Simulation summary

crystal  space group  case  functional  remark  result
LiZnSb  Cmc21  In substituting for Zn, 1 in 8  GGA-PBE  doubtful: it includes the strain energy of another functional's geometry  ΔE_sub 0.59 eV
tetragonal AlGaAg₂S₄  I4̄, tetragonal  neutral V_S, 32-atom cell, chemical potentials of the pure elements  r2SCAN+D4  doubtful: it includes the strain energy of another functional's geometry  ΔE_f 2.82 eV
CdHgTe2  R3m  neutral Hg vacancy, 28-atom cell  GGA-PBE  -  max. atomic spin moment m_s 0.001 μ_B
trigonal Al₂Ti₄CN  P3̄m1, trigonal  -  GGA-PBE  -  a-axis length 3.034 Å; lattice parameter c 13.65 Å
rhombohedral AlInO₃  R32, rhombohedral  -  MACE-MPA-0 (machine-learned potential)  -  elastic tensor component C44 79.94 GPa; maximum zone-centre phonon frequency ω_max of the modelled cell 654.6 cm-1; Hill-averaged Poisson ratio 0.299; polycrystalline P-wave velocity 7.199 km/s; S-wave velocity of the polycrystalline material 3.855 km/s; θ_D from the mean sound velocity 579.1 K
orthorhombic Cd₄Mg₄S₄TeSe₃  Imm2, orthorhombic  -  GGA-PBEsol  -  hole conductivity effective mass (directional harmonic mean) 0.386 m_e; mixing enthalpy with respect to Pmm2 MgCdSSe and Pmm2 MgCdSTe 5.497 meV per atom
orthorhombic AuAgS  Cmcm, orthorhombic  -  HSE06@PBE  -  calculated E_gap 1.22 eV
trigonal NbWS₂Se₂  P3m1, trigonal  neutral V_Se (next to 3 Nb), supercell size: 24 atoms  PBE+D3(BJ)  -  mean outward NN displacement Δr around the defect 0.129 Å; greatest distance moved by any host atom 0.297 Å
rhombohedral NbSSe  R3m, rhombohedral  -  GGA-PBEsol  doubtful  average DOS within approximately ±0.4 eV of the Fermi level 0.697 states/eV per atom
trigonal GaIn₂PAs₂  P3m1, trigonal  -  GGA-PBE  doubtful  elastic tensor component C44 26.65 GPa; Hill-averaged Poisson ratio 0.278; H_V (empirical estimate) 4.344 GPa; polycrystalline P-wave velocity 4.327 km/s; S-wave velocity of the polycrystalline material 2.400 km/s; θ_D from the mean sound velocity 266.6 K
(112̄0) rhombohedral SiGe surface  R3̄m, rhombohedral  slab thickness 9.9 Å, H-passivated  GGA-PBE  -  electron affinity 3.61 eV
orthorhombic CaSr₃HF₇  Amm2, orthorhombic  -  HSE06@PBE  -  calculated largest eigenvalue gap in the neighborhood of the Fermi level 6.256 eV; calculated HOMO-LUMO gap 6.256 eV